Computed values

Within PBEsol, VCu in P4/mmm (on the lattice of VNi) is found to have a calculated band gap of 0.00 eV.
Bi2YS4Cl in C2/m was studied in r2SCAN, where its calculated direct band gap equals 2.349 eV.
VMoCo8 intermetallic in P4/m was studied in r2SCAN+rVV10 (remark: doubtful), where its formation energy from the elements equals 0.04 eV atom⁻¹.
C18H12N2Se2 in C2 was studied in rVV10, where its mh* (harmonic average over directions) equals 2.454 m_0.
PbGe3Te4 in Pm-3m was studied in vdW-DF2, where its volume equals 34.3 A^3/atom.
NpGa3 intermetallic in P4/mmm was studied in PBEsol (remark: not the ground state), where its theoretical density equals 10.05 g/cc, its average nearest-neighbor distance equals 2.957 angstrom, its a-axis lattice constant equals 4.182 angstrom, its lattice parameter c equals 4.218 angstrom and its mean bond length between the Ga site and its 12 nearest neighbours equals 2.965 angstrom.
Cs2MgPbP2 (cesium magnesium lead phosphide) in P-4m2 was studied in r2SCAN, where its volume equals 32.8 A^3/atom.
Within LAK, P13C2 in R-3m is found to have a D(E) averaged from about 0.4 eV below to about 0.4 eV above EF of 0.485 states/eV per atom.